Simulation summary

CsK3Lu4Hf4O16 (C2/m, No. 12) by DFT-r2SCAN -> theoretical density 6.28 g cm⁻³, energy relative to competing phases 89 meV atom⁻¹, atomisation energy per atom 6.56 eV atom⁻¹
Ba4Zn4Ge19 (I-42m, No. 121) by DFT-r2SCAN -> theoretical density 5.87 g cm⁻³, energy relative to competing phases 53 meV atom⁻¹, atomisation energy per atom 3.55 eV atom⁻¹, electronic DOS g(EF) 0.04 per eV per atom
Bi3MnGe2O11 (Pnnn, No. 48) by DFT-r2SCAN -> theoretical density 8.74 g cm⁻³, energy relative to competing phases 33 meV atom⁻¹, atomisation energy per atom 4.44 eV atom⁻¹
Zr5CTe3 (P21/m, No. 11), no spin by DFT-r2SCAN -> theoretical density 6.73 g cm⁻³, atomisation energy per atom 5.59 eV atom⁻¹, electronic DOS g(EF) 0.652 per eV per atom
Sc2AgGa (Fm-3m, No. 225) by DFT-r2SCAN -> theoretical density 5.72 g cm⁻³, energy relative to competing phases 17 meV atom⁻¹, atomisation energy per atom 3.94 eV atom⁻¹, electronic DOS g(EF) 0.55 per eV per atom
Ag3TaTe4 (P-43m, No. 215) by SCAN -> theoretical density 6.58 g cm⁻³
Sr9C28O6 (P-3, No. 147) by r²SCAN+rVV10 -> theoretical density 3.92 g cm⁻³, energy relative to competing phases 67 meV atom⁻¹, atomisation energy per atom 6.65 eV atom⁻¹, electronic DOS g(EF) 0.24 per eV per atom
Ta2WSn (P4/nmm, No. 129) by DFT-r2SCAN -> theoretical density 14.78 g cm⁻³, atomisation energy per atom 6.72 eV atom⁻¹, electronic DOS g(EF) 0.667 per eV per atom